Calculated properties

At the DFT (r2SCAN) level, tetragonal NbIr3Al2 (#123) shows a bulk modulus K of 263 GPa.
According to DFT (r2SCAN), trigonal Sr6PtCu (#163) has a bulk modulus K of 18 GPa.
According to DFT (r2SCAN), tetragonal MgZn12 (#139) has a bulk modulus K of 84 GPa.
According to r2SCAN+rVV10, triclinic C14H8Mn2N12W (#2) has a bulk modulus K of 21 GPa.
At the r2SCAN+rVV10 level, triclinic C20H10O18Sm2 (#2) shows a bulk modulus K of 51 GPa.
At the r2SCAN+rVV10 level, orthorhombic BiAuO3 (#62) shows a bulk modulus K of 67 GPa.
According to DFT (r2SCAN), tetragonal Ba2AuAl7 (#99) has a bulk modulus K of 60 GPa.
At the r2SCAN+rVV10 level, C12H6F2N2O4Zn (Fdd2) shows a bulk modulus K of 19 GPa.
At the DFT (r2SCAN) level, orthorhombic Y2Co3Ga9 (#63) shows a bulk modulus K of 121 GPa.
At the r2SCAN+U level, NiP4O11 (P-1) shows a bulk modulus K of 40 GPa.
According to DFT (r2SCAN), orthorhombic SrY3S4 (#65) has a bulk modulus K of 86 GPa.
According to DFT (r2SCAN), orthorhombic Sr5YZn6 (#65) has a bulk modulus K of 32 GPa.